Crystal, Theory, Remark, Minimum energy thermochemically required for the reaction at 0 K [eV]
the gas-phase dissociative electron attachment e⁻ + BCpCl2 → BCpCl⁻ + Cl, CCSD(T)//ωB97X-D3(BJ), not checked against measurements, 3.33